Calculated properties

Compound & Case & Method & Remark & −E_ads, relative to the free atom (positive for stable adsorption) [eV] \\
\hline
adsorbed Ag monomer on the p(2×2) buckled-dimer phase of clean Si(100) & adsorbed without reacting with the surface & PBEsol & the same calculation in r2SCAN+rVV10 missed its lab check; may include a change of the surface itself & 2.61 \\